{"compound": "the aqueous cleavage of the Si-O bond of SiF3-OSi(OH)3 (a cluster model of SiO2) by NH3", "system": "3 further explicit waters, etchant at 1 mol/L, associative path", "method": "ωB97M-V/C-PCM//B3LYP-D4", "remark": "this method missed its lab check; in ωB97M-V/SMD it lies below a neighboring minimum, so is no barrier from that side", "Gibbs energy of the third transition state relative to the separated reactants (2 H transfers, 25 °C) [kJ/mol]": 19.0, "Gibbs energy of the fourth transition state relative to the separated reactants (H transfer, 25 °C) [kJ/mol]": 12.8}
{"compound": "cubic GaSb (gallium antimonide)", "space_group": "F-43m", "system": "(111) extrinsic stacking fault", "method": "r2SCAN meta-GGA", "expansion normal to the fault [Å]": 0.024, "step in an electron's potential energy across the fault (going towards the cation face) [eV]": -0.017}
{"compound": "Cu2O(100) with 5.6 bridging OH per nm² (a model of copper's native oxide)", "system": "reaction O-H* + SiMe3(NMe2) → O-SiMe3* + HNMe2 (SiMe3(NMe2) = (dimethylamino)trimethylsilane), 1.43 nm² cell, gas at 10 Pa", "method": "transition-state theory on r2SCAN+rVV10", "remark": "this method missed its lab check on sticking probabilities", "Arrhenius activation energy of the reaction from the adsorbed state (250 °C) [eV]": 0.81, "log10 of the prefactor of the reaction from the adsorbed state in s⁻¹ (250 °C)": 11.9, "log10 of the rate constant of the reaction from the adsorbed state in s⁻¹ (250 °C)": 4.1, "log10 of the reverse rate constant in s⁻¹ (250 °C)": -3.1, "log10 of the reaction probability per collision (250 °C)": -5.1}
{"compound": "Ru (0001), bare", "system": "triethylaluminium adsorbed, 1.01 nm² periodic slab, gas held at 10 Pa", "method": "transition-state theory on r2SCAN+rVV10", "log10 of the equilibrium fractional coverage by the intact molecule, ignoring reactions (250 °C)": 0.0}
{"compound": "(110) surface of NiAl with 9.7 terrace F per nm²", "system": "etch step *AlF2 + *F → AlF3(g) (the Al is an adatom, and takes F from the terrace), 0.92 nm² supercell", "method": "r2SCAN+rVV10", "remark": "not checked against measurements; other bonds change too", "reaction energy (to the separated products) [eV]": 1.28, "reaction energy (to the adsorbed products, before desorption) [eV]": -1.07, "desorption energy of the gaseous product [eV]": 2.35, "desorption energy of the gaseous product (from its lowest adsorbed form found) [eV]": 2.27}
{"compound": "cubic intermetallic Li₂AuSn", "space_group": "F-43m", "system": "structure optimized with r2SCAN", "method": "LAK", "ballistic conductance per area (across the (001) plane) [×10¹⁵ S/m²]": 0.626, "ballistic conductance per area (across the (110) plane) [×10¹⁵ S/m²]": 0.621, "ballistic conductance per area (across the (111) plane) [×10¹⁵ S/m²]": 0.635}
{"compound": "polar orthorhombic (Pca21) HfO2 with Gd on 6.25% of the cation sites, Si on 3.12% of the cation sites and compensating vacancies on 1.56% of the O sites", "system": "stress-free, one quasi-random Hf29Gd2SiO63 cell, uniform polarization reversal with the polar and spacer layers swapping roles", "method": "r2SCAN+rVV10", "remark": "includes an atom's hop to another site; the band's highest image may be no saddle; another path to the same state is lower; 4f levels left out", "volume per cation site (at the transition state) [Å³]": 36.21, "computed band gap (at the transition state) [eV]": 4.74}
{"compound": "reaction IrF* → Ir* + F* on Ir(211) precovered with 7.3 CO per nm²", "system": "supercell area of 1.09 nm²", "method": "rev-vdW-DF2", "remark": "this method missed its lab check on clean surfaces' barriers; the layer rearranges into a lower form than its reference; the layer has a lower arrangement that the search missed", "reverse activation barrier from the separately adsorbed products [eV]": 0.21}
{"compound": "bare NiSi(010), in the setting Pnma, whose b is the shortest axis", "system": "B atom (bonded to 4 H and B) of intact adsorbed B2H6, coverage 0.89 per nm²", "method": "r2SCAN ΔSCF on r2SCAN+rVV10 geometries", "remark": "its lab check passed, but had no case like this; the thin slab distorts; the surface is metastable, as it has a lower form; at best metastable, as a reacted form is lower; a bond of the surface opens", "core-level B 1s binding energy (from the Fermi level, calibrated to one measured line) [eV]": 189.09}
{"compound": "baddeleyite-type HfO₂", "system": "lithium in an interstitial position, q = 0, S = 1/2, approximately C1 symmetry", "method": "HSE06 hybrid DFT", "remark": "this charge is never the stable one", "net spin on all the Hf atoms [electrons]": 0.63, "net spin on all the Li atoms [electrons]": 0.01, "net spin on all the O atoms [electrons]": 0.36}
{"compound": "cubic TiN (titanium nitride)", "space_group": "Fm-3m", "system": "molybdenum atom occupying a titanium lattice site, chemical-potential range limited by precipitation of the pure elements or by vacancies forming spontaneously, without other compounds as competing phases", "method": "RPBE on r2SCAN geometries", "remark": "not checked against measurements", "solution energy (Ti-rich, Mo from bulk Mo) [eV]": 1.96, "solution energy (N-rich, Mo from bulk Mo) [eV]": 0.19}
{"compound": "amorphous Al2O3 with 7.2 OH per nm²", "system": "reaction O-H* + GaMe3 → O-GaMe2* + CH4 (GaMe3 = trimethylgallium), 1.11 nm² cell, gas at 10 Pa", "method": "transition-state theory on r2SCAN+rVV10", "remark": "not checked against measurements; one patch of a glass that a learned potential made; the slab has a lower form", "Arrhenius activation energy of desorption of the gaseous product (250 °C) [eV]": 0.07, "log10 of the prefactor of desorption of the gaseous product in s⁻¹ (250 °C)": 12.5, "log10 of the rate constant of desorption of the gaseous product in s⁻¹ (250 °C)": 11.8}
{"compound": "hydrogenated amorphous silicon, with 10% H (modelled as H12Si108)", "system": "reaction Si-Si + H2O → Si-OH + H-Si of one molecule with one Si-Si bond, at one 2.45 Å bond picked for a low transition state, with the attacked Si bonded to 1 H and 3 Si, and the leaving Si to 4 Si at angles of 109°, 119° and 122° to the bond", "method": "PBE0-D3(BJ) on r2SCAN+rVV10 geometries", "remark": "the same calculation in r2SCAN+rVV10 missed its lab check on reaction energies; a learned potential made the glass; some cells of the glass have a lower form; includes a settling of the glass itself", "reaction energy (from the free gas and the empty glass, negative if favourable) [eV]": -1.89}
{"compound": "GaAs (gallium arsenide)", "system": "gallium-site vacancy next to an arsenic-site vacancy, lowest-energy configuration for each charge state", "method": "HSE06 hybrid DFT", "transition level above valence band (+1/0) [eV]": 0.11, "pressure coefficient of the transition level's height above the valence band (+1/0) [meV/GPa]": -23, "pressure coefficient of the transition level's depth below the conduction band (+1/0) [meV/GPa]": 140}
{"compound": "the reaction CH3OH* → CH3O* + H* on Mo(110) precovered with 1.7 PhEt per nm²", "system": "1.75 nm² cell, PhEt: ethylbenzene", "method": "optB88-vdW//rev-vdW-DF2", "remark": "the same calculation in rev-vdW-DF2 missed its lab check on clean surfaces' barriers; the search may have missed a lower arrangement of the layer; the clean surface's cell may differ in width", "energy of the transition state less that on the clean surface, both relative to the gas [eV]": 0.10}
{"compound": "gas-phase reaction AsMe2(tBu) → AsMe2 + tBu", "method": "ωB97M-V//PBE0-D3(BJ)", "bond dissociation enthalpy at 298 K [kJ/mol]": 238.8, "Gibbs energy of reaction at 298 K and 1 bar [kJ/mol]": 179, "Gibbs energy of reaction at 500 K and 1 bar [kJ/mol]": 138, "Gibbs energy of reaction at 700 K and 1 bar [kJ/mol]": 98}
{"compound": "gaseous Ru(PhEt)(chd)", "system": "name: (1,3-cyclohexadiene)(ethylbenzene)ruthenium", "method": "binary-encounter-Bethe (BEB) theory on Hartree-Fock orbitals with an ωB97M-V threshold", "remark": "not checked against measurements; Hartree-Fock's electronic state may differ from DFT's", "total electron-impact ionization cross section at 50 eV [Å²]": 36.1, "total electron-impact ionization cross section at 70 eV [Å²]": 38.2, "total electron-impact ionization cross section at 100 eV [Å²]": 37.2, "total electron-impact ionization cross section at 200 eV [Å²]": 29.6, "total electron-impact ionization cross section at 500 eV [Å²]": 17.4, "total electron-impact ionization cross section at 1000 eV [Å²]": 10.5}
{"compound": "Σ11 (113) symmetric tilt grain boundary about the [1-10] axis in fluorite CoSi₂, with P substituting for Si", "system": "2.13 solutes per nm² of boundary", "method": "r2SCAN + Landauer transport", "remark": "this method missed its lab check on pure metals' clean boundaries; may not be converged", "specific resistance added to the clean boundary's [fΩ m²]": 0.38, "specific resistance [fΩ m²]": 2.37, "mean electron reflection probability [%]": 65.5, "Landauer conductance per area [×10¹⁵ S/m²]": 0.2767}
{"compound": "OH-terminated α-cristobalite SiO₂(101) with 4.9 single Si-OH groups per nm²", "system": "band of the bend of OH bonded to Si (the lower in wavenumber of 2 such; 2 modes per cell) at the reacting site after the step O-HfCl3* + N2H4 → O-HfCl2(NHNH2)* + HCl (earlier: HfCl4 binds at O-H and loses Cl as HCl), 1.6 nm² surface cell", "method": "rev-vdW-DF2", "remark": "such values missed their lab check in r2SCAN+rVV10; the product may have lower forms; less sure, as it couples to atoms that were held", "harmonic wavenumber (intensity-weighted mean) [cm-1]": 819}
{"compound": "CoCl₂ (bulk)", "space_group": "R-3m", "system": "etch reaction CoCl2(s) + 2 THF(g) → CoCl2(THF)2(g)", "method": "r2SCAN+rVV10", "overall reaction energy per atom removed [eV]": 0.20}
{"compound": "anatase TiO₂", "system": "copper atom occupying a titanium lattice site, charge -2, spin 1/2, about C2v symmetry, nucleus: Ti with 6 O at 1.83 to 2.02 Å, 2.99 Å from the atom with the most spin, mean of 4 alike", "method": "r2SCAN on HSE06 geometries", "remark": "not checked against measurements", "quadrupole coupling eQVzz/h of ⁴⁷Ti [MHz]": -12.9}
{"compound": "two-atom system of uncharged Li and S in free space", "system": "lowest state found, head-on (180° c.m. scattering), c.m. energies", "method": "scalar-relativistic ωB97M-V", "remark": "not checked against measurements", "distance of closest approach (at 1 eV) [Å]": 1.426, "distance of closest approach (at 3 eV) [Å]": 1.329, "distance of closest approach (at 10 eV) [Å]": 1.125, "distance of closest approach (at 30 eV) [Å]": 0.846, "distance of closest approach (at 100 eV) [Å]": 0.584, "distance of closest approach (at 300 eV) [Å]": 0.3982}
{"compound": "InGaZnO4", "space_group": "P2/m", "system": "vacancy of Ga, with its cations ordered, net spin 1 μB at charge -2 and 0 μB at charge -3", "method": "HISS", "remark": "one charge is never the lowest (negative U); the same atoms are lower as another defect; from an extrapolated curve; such barriers missed their lab check, and real ones can be far lower", "classical capture barrier from the configuration-coordinate curves (hole capture at charge -3) [eV]": 0.24}
{"compound": "single-layer SnS₂ stacked on single-layer GaS in the parallel AbbA CaB arrangement", "system": "stacking sequence read from the bottom up, capital letters denote anions, lattice-matched by strain", "method": "HSE06 on r2SCAN+rVV10 geometries", "remark": "not checked against measurements", "valence band maximum relative to the vacuum above (at 0.24 of the way from Γ to K) [eV]": -6.655, "share of the valence band maximum on layer 1 from the bottom [%]": 93, "share of the valence band maximum on layer 2 from the bottom [%]": 7, "conduction band minimum relative to the vacuum above (at M) [eV]": -4.908, "share of the conduction band minimum on layer 1 from the bottom [%]": 1, "share of the conduction band minimum on layer 2 from the bottom [%]": 99}